cubic indium sesquioxide, fluorine substitutional on oxygen complexed with a vacancy on the indium sublattice, In site, CN = 6 (O), d_avg = 2.19 Å, M = 1 μB (q = -1), 0 μB (q = -2)
functional: DFT (r2SCAN)
remark: one charge is never the lowest (negative U); the host also self-traps holes; such values missed their lab check
photoluminescence linewidth at 0 K for recombination of a valence-band hole with the defect in charge state -2: 0.32 eV

rutile stannic oxide, copper substitutional on tin, N↑ − N↓ equivalent to 2 μB at q = -1 and 1 μB at q = -2
functional: HISS
remark: such values missed their lab check
photoluminescence linewidth at 0 K for recombination of a valence-band hole with the defect in charge state -2: 0.53 eV

sapphire (aluminium oxide), niobium substitutional on aluminum, N↑ − N↓ equivalent to 1 μB at q = +1 and 2 μB at q = 0
functional: HISS
remark: such values missed their lab check
photoluminescence linewidth at 0 K for recombination of a conduction-band electron with the defect in charge state +1: 0.77 eV
photoluminescence linewidth at 0 K for recombination of a valence-band hole with the defect in charge state 0: 0.73 eV

m-hafnium dioxide, nitrogen substitutional on oxygen complexed with a vacancy on the oxygen sublattice, at O sites with 4 Hf neighbors (average 2.20 Å) and 3 Hf neighbors (average 2.08 Å), spin moment 1 μB in the +2 charge state and 0 μB in the +1 charge state, with the +2 charge state in a metastable structure
functional: hybrid DFT (HSE06)
remark: one charge is never the lowest (negative U); such values missed their lab check
photoluminescence linewidth at 0 K for recombination of a conduction-band electron with the defect in charge state +2: 0.52 eV

diamond cubic Si (space group Fd-3m), Al on Si's site next to Ga on Si's site, net spin 1 μB at charge -1 and 0 μB at charge -2
functional: hybrid DFT (HSE06)
remark: the pair isn't bound at some charges; such values missed their lab check
photoluminescence linewidth at 0 K for recombination of a valence-band hole with the defect in charge state -2: 0.16 eV

wurtzite AlN (space group P63mc), Pd on Al's site, net spin 2 μB at charge +1 and 3 μB at charge 0
functional: DFT (r2SCAN)
remark: such values missed their lab check
photoluminescence linewidth at 0 K for recombination of a conduction-band electron with the defect in charge state +1: 0.46 eV

zincblende boron nitride, vanadium substitutional on boron, N↑ − N↓ equivalent to 1 μB at q = +1 and 2 μB at q = 0
functional: DD-r2SCAN
remark: such values missed their lab check
photoluminescence linewidth at 0 K for recombination of a conduction-band electron with the defect in charge state +1: 0.63 eV
photoluminescence linewidth at 0 K for recombination of a valence-band hole with the defect in charge state 0: 0.60 eV

argutite (germanium oxide), molybdenum substitutional on germanium, N↑ − N↓ equivalent to 1 μB at q = +1 and 2 μB at q = 0
functional: DFT (r2SCAN)
remark: such values missed their lab check
photoluminescence linewidth at 0 K for recombination of a valence-band hole with the defect in charge state 0: 0.59 eV

m-zirconium oxide, zirconium interstitial, N↑ − N↓ equivalent to 1 μB at q = +1 and 0 μB at q = 0
functional: DD-r2SCAN
remark: the host also self-traps holes; such values missed their lab check
photoluminescence linewidth at 0 K for recombination of a valence-band hole with the defect in charge state 0: 0.44 eV

β-trisilicon tetranitride, vacancy on the nitrogen sublattice complexed with interstitial hydrogen, N sublattice position coordinated by 3 Si atoms, mean separation 1.74 Å, total spin magnetization 1 μB (charge state -1), 0 μB (charge state -2), metastable state of the -1 defect
functional: HISS
remark: one charge is never the lowest (negative U); such values missed their lab check
photoluminescence linewidth at 0 K for recombination of a conduction-band electron with the defect in charge state -1: 0.63 eV
photoluminescence linewidth at 0 K for recombination of a valence-band hole with the defect in charge state -2: 0.62 eV

hexagonal lanthanum(III) oxide, tin substitutional on lanthanum, N↑ − N↓ equivalent to 1 μB at q = 0 and 0 μB at q = -1
functional: DD-r2SCAN
remark: one charge is never the lowest (negative U); such values missed their lab check
photoluminescence linewidth at 0 K for recombination of a conduction-band electron with the defect in charge state 0: 0.54 eV

rutile (titania), iridium substitutional on titanium, N↑ − N↓ equivalent to 2 μB at q = +1 and 1 μB at q = 0
functional: DFT (r2SCAN)
remark: depends on the cell's size; such values missed their lab check
photoluminescence linewidth at 0 K for recombination of a conduction-band electron with the defect in charge state +1: 0.44 eV

low quartz (silicon dioxide), aluminum substitutional on silicon complexed with a germanium substitutional on silicon, overall spin moment 2 μB when the defect charge is +1, 1 μB when it is 0, metastable arrangement when it is +1
functional: DD-r2SCAN
remark: the pair isn't bound at some charges; such values missed their lab check
photoluminescence linewidth at 0 K for recombination of a conduction-band electron with the defect in charge state +1: 0.73 eV

cubic diamond (carbon), tungsten on a lattice site, N↑ − N↓ equivalent to 1 μB at q = +1 and 2 μB at q = 0
functional: HISS
remark: such values missed their lab check
photoluminescence linewidth at 0 K for recombination of a conduction-band electron with the defect in charge state +1: 0.20 eV
photoluminescence linewidth at 0 K for recombination of a valence-band hole with the defect in charge state 0: 0.16 eV

zircon (ZrSiO₄), nitrogen substitutional on oxygen, overall spin moment 1 μB when the defect charge is +2, 0 μB when it is +1, metastable arrangement when it is +1
functional: hybrid DFT (HSE06)
remark: one charge is never the lowest (negative U); the same atoms are lower as another defect; such values missed their lab check
photoluminescence linewidth at 0 K for recombination of a conduction-band electron with the defect in charge state +2: 0.66 eV

4H-carborundum, magnesium substitutional on silicon complexed with a magnesium substitutional on silicon, one Si(h) and one Si(k) site, total magnetic moment 5 μB in charge state +1 and 4 μB in charge state 0, metastable configuration for charge 0
functional: DFT (r2SCAN)
remark: the spin is unsure; one charge would lose its carrier to a band; such values missed their lab check
photoluminescence linewidth at 0 K for recombination of a conduction-band electron with the defect in charge state +1: 0.27 eV

beta-gallia (space group C2/m), carbon substitutional on oxygen complexed with a vacancy on the oxygen sublattice, at O sites with 3 Ga neighbors (average 1.91 Å) and 4 Ga neighbors (average 2.01 Å), spin moment 0 μB in the +2 charge state and 1 μB in the +1 charge state, with the +2 charge state in a metastable structure
functional: HISS
remark: one charge is never the lowest (negative U); the host also self-traps holes; such values missed their lab check
photoluminescence linewidth at 0 K for recombination of a valence-band hole with the defect in charge state +1: 0.53 eV

HfZrO4 (space group Pc), vacancy of O next to interstitial H, on the O site with 2 Hf + 1 Zr neighbours at a mean 2.11 Å, net spin 0 μB at charge +3 and 1 μB at charge +2
functional: DFT (r2SCAN)
remark: one charge is never the lowest (negative U); the pair isn't bound at some charges; the host also self-traps holes; such values missed their lab check
photoluminescence linewidth at 0 K for recombination of a valence-band hole with the defect in charge state +2: 0.49 eV

InGaZnO₄ (indium gallium zinc oxide) (space group P2/m), magnesium substitutional on zinc complexed with a nitrogen substitutional on oxygen, cation-ordered structure, O site coordinated by 2 Ga + 2 Zn (mean distance 2.03 Å), total magnetic moment 1 μB for q = 0 and 0 μB for q = -1
functional: DD-r2SCAN
remark: the pair isn't bound at some charges; such values missed their lab check
photoluminescence linewidth at 0 K for recombination of a valence-band hole with the defect in charge state -1: 0.50 eV

zincblende gallium(III) phosphide (space group F4̄3m), copper substitutional on gallium, N↑ − N↓ equivalent to 1 μB at q = -1 and 0 μB at q = -2
functional: DFT (r2SCAN)
remark: such values missed their lab check
photoluminescence linewidth at 0 K for recombination of a conduction-band electron with the defect in charge state -1: 0.12 eV
photoluminescence linewidth at 0 K for recombination of a valence-band hole with the defect in charge state -2: 0.11 eV

cubic boron monoarsenide, copper substitutional on boron, N↑ − N↓ equivalent to 2 μB at q = 0 and 1 μB at q = -1
functional: hybrid DFT (HSE06)
remark: the spin is unsure; such values missed their lab check
photoluminescence linewidth at 0 K for recombination of a conduction-band electron with the defect in charge state 0: 0.12 eV

zinc-blende GaSb (space group F-43m), Cr on Ga's site, net spin 3 μB at charge 0 and 4 μB at charge -1
functional: hybrid DFT (HSE06)
remark: may be a broken-symmetry spin state; such values missed their lab check
photoluminescence linewidth at 0 K for recombination of a conduction-band electron with the defect in charge state 0: 0.06 eV
photoluminescence linewidth at 0 K for recombination of a valence-band hole with the defect in charge state -1: 0.06 eV

wurtzite BeO (space group P63mc), vacancy of O, net spin 0 μB at charge +2 and 1 μB at charge +1
functional: hybrid DFT (HSE06)
remark: such values missed their lab check
photoluminescence linewidth at 0 K for recombination of a conduction-band electron with the defect in charge state +2: 0.89 eV
photoluminescence linewidth at 0 K for recombination of a valence-band hole with the defect in charge state +1: 0.94 eV

Si2N2O (space group Cmc21), Bi on Si's site, net spin 1 μB at charge 0 and 0 μB at charge -1
functional: HISS
remark: such values missed their lab check
photoluminescence linewidth at 0 K for recombination of a conduction-band electron with the defect in charge state 0: 0.50 eV
photoluminescence linewidth at 0 K for recombination of a valence-band hole with the defect in charge state -1: 0.52 eV

tetragonal strontium titanium oxide, technetium substitutional on titanium, N↑ − N↓ equivalent to 0 μB at q = +3 and 1 μB at q = +2
functional: HISS
remark: depends on the cell's size; may include a distortion of the host itself; such values missed their lab check
photoluminescence linewidth at 0 K for recombination of a conduction-band electron with the defect in charge state +3: 0.54 eV

B4 zinc(II) oxide, fluorine substitutional on oxygen complexed with a vacancy on the zinc sublattice, N↑ − N↓ equivalent to 1 μB at q = 0 and 0 μB at q = -1
functional: HISS
remark: such values missed their lab check
photoluminescence linewidth at 0 K for recombination of a conduction-band electron with the defect in charge state 0: 0.48 eV

zincblende gallium(III) arsenide (space group F4̄3m), oxygen substitutional on arsenic, N↑ − N↓ equivalent to 0 μB at q = +1 and 1 μB at q = 0
functional: hybrid DFT (HSE06)
remark: one charge is never the lowest (negative U); such values missed their lab check
photoluminescence linewidth at 0 K for recombination of a valence-band hole with the defect in charge state 0: 0.18 eV

bixbyite yttrium(III) oxide, vacancy on the yttrium sublattice, Y site, CN = 6 (O), d_avg = 2.28 Å, M = 1 μB (q = 0), 0 μB (q = -1)
functional: HISS
remark: one charge is never the lowest (negative U); the host also self-traps holes; such values missed their lab check
photoluminescence linewidth at 0 K for recombination of a valence-band hole with the defect in charge state -1: 0.61 eV